Simulation summary

1. GaTi2P (space group Cmcm, No. 63): PET-OMat-S (machine-learned potential) formation enthalpy -0.8 eV/atom
2. TeSe2 (space group C2, No. 5), under biaxial strain of -2.25% in the (010) plane: r²SCAN+D3(BJ) (remark: doubtful: two programs disagree under rev-vdW-DF2) unit-cell edge length a 7.465 Å, cell parameter along the b axis 4.374 Å, c-axis lattice parameter 5.211 Å, mean nearest-neighbour distance 2.483 Å, minimum first-shell coordination distance d_min of Se 2.430 Å, maximum first-shell bond length around selenium 2.589 Å
3. GaAl3N3Bi (space group P3m1, No. 156): DFT-HSE06 DOS near EF (about ±0.2 eV) 0.096 states/eV per atom
4. Rb2SeI4 (space group I4/mmm, No. 139): LAK formation enthalpy -1.1 eV/atom